Simulation summary

YLu$_2$Sc$_3$Pd$_6$ in Immm, No. 71; DFT-r2SCAN; DOS within ~0.4 eV of E$_F$: 0.599 states/eV per atom
In3Ga5As8 in Pm; DFT (LDA); calculated E$_{gap}$ (HOMO-LUMO): 0.043 eV
NbW$_2$Mo in Fm$\bar{3}$m, No. 225; HSEsol+SOC; DOS within ~0.2 eV of E$_F$: 0.327 states/eV per atom; ⟨v$_F$⟩: 8.582 10⁵ m/s
Zr$_4$Ru in P$\bar{1}$, No. 2; DFT-PBEsol; Debye temperature derived from elastic moduli: 310.4 K
MgPtSn in P-62m, (10-10) surface, 10.7 Å film; r2SCAN+D3(BJ); specific surface energy: 1.46 J/m2
IrRh in Pmmn, (110) surface, 11.0 Å film; LDA (VWN) (remark: doubtful: it includes the strain energy of another functional's geometry); specific surface energy: 2.79 J/m2
ScHfPd$_6$ in P4/mmm, No. 123, gold replacing palladium ($\mathrm{Au_{Pd}}$) (next to 4 Hf and 8 Pd), 1/24 substitution; DFT (LDA) (remark: doubtful: the average over energy may be far from the value at the Fermi level itself, and can even change the other way); DOS within ~0.4 eV of E$_F$: 0.210 states/eV per atom
LaMnFeSi$_2$ in I$\bar{4}$m2, No. 119, (100) slab, 4.0 Å slab; DFT-HSE06; WF: 3.37 eV